transition-state theory on optB88-vdW//r²SCAN+rVV10 run on amorphous SiO2 with 4.1 OH per nm², butanoic acid adsorbed, 1.45 nm² cell (remark: not checked against measurements; one patch of a glass that a learned potential made; the slab has a lower form) finished: Arrhenius parameter E_a of molecular desorption at 250 °C = 1.39 eV, log10(k_des/s⁻¹) for molecular desorption at 150 °C = 2.1, log10(k_des/s⁻¹) for molecular desorption at 250 °C = 5.2, log10(k_des/s⁻¹) for molecular desorption at 350 °C = 7.4, log10(k_des/s⁻¹) for molecular desorption at 450 °C = 8.9